Computed values

1. NbRhSb [F-43m]: r²SCAN+rVV10 density 8.97 g/cm³, energy above competing phases 155 meV/atom, cohesive energy 5.56 eV/atom, states at Fermi level 0.64 per eV per atom